Ti₅Ga₃O (P6₃/mcm, No. 193); r2SCAN meta-GGA; maximum spin moment within an atomic sphere: 0.38 μB